compound & space group & method & formation energy from the elements [eV/atom] \\
\hline
AuNiSn$_8$ & C222 & SevenNet-l3i5 (machine-learned potential) & -0.1 \\